Calculated properties

Q: What does hybrid DFT (HSE06) give for the (100) surface of Hf4Fe (space group I4/m) (11.5 Å film)?
A: The density of electronic states g(E) within roughly 0.2 eV on either side of the Fermi level is 0.690 states/eV per atom, the spin polarization near E_F is 3.30 % and the maximum site-projected spin moment is 1.898 Bohr magnetons.

Q: What does DFT (r2SCAN) give for In6AsSb5 (space group C2)?
A: The lattice parameter along the a axis is 6.472 Å, the cell parameter along the b axis is 19.48 Å and the unit-cell parameter c is 6.491 Å.

Q: What does PBEsol+DMFT give for a neutral vacancy on the hydrogen sublattice (V_{H}) (1-fold site) in KH3Cu2P2O8F2 (space group C2/m) (calculated in a cell of 36 atoms)?
A: The largest persistent d-electron local moment in the paramagnet is 1.137 Bohr magnetons and the maximum short-time (τ = 0) d-shell moment is 1.231 Bohr magnetons.

Task: estimate the hybrid DFT (HSE06) result for a (11-20)-oriented surface of ordered Zr0.5Ti0.5NiGe (space group R3m) (4.0 Å slab).
Answer: calculated E_g (direct) 0.810 eV